hydroxylated monoclinic HfO2(-111), with 2.3 terminal OH and 2.3 bridging OH per nm², N atom (bonded to 3 F, and to Hf of the surface) of intact adsorbed NF3, coverage 0.76 per nm² by r2SCAN+rVV10 (remark: at best metastable, as a reacted form is lower) → shortest bond length N-F 1.36 Å, longest bond length N-F 1.39 Å, bond length N-Hf (to the surface) 2.71 Å, height above the adsorbate-free surface's top heavy atom 0.8 Å
bare TiN(100), N atom (bonded to 3 F, and to Ti of the surface) of intact adsorbed NF3, coverage 0.86 per nm² by r2SCAN+rVV10 (remark: at best metastable, as a reacted form is lower) → shortest bond length N-F 1.38 Å, longest bond length N-F 1.39 Å, bond length N-Ti (to the surface) 2.39 Å, height above the adsorbate-free surface's top heavy atom 2.3 Å